Ge4Se3S (P-1), Ir on Ge's site, an ordered alloy, on the 2i site with 1 S + 2 Se neighbours at a mean 2.53 Å / DD-RSH-CAM / distance from the Ir atom to its nearest neighbour, Ge (charge -2): 2.44 Å / displacement of the Ir atom from the lattice site (charge -2): 0.87 Å / distance from the Ir atom to its nearest neighbour, Ge (charge -3): 2.40 Å / displacement of the Ir atom from the lattice site (charge -3): 0.86 Å